Calculated properties

r2SCAN gives CuAg4Au4 in I4/mmm, tetragonal a states at the Fermi level per eV per atom of its element (Cu 3d) of 0.094, a states at the Fermi level per eV per atom of its element (Ag 4d) of 0.041 and a states at the Fermi level per eV per atom of its element (Au 5d) of 0.071.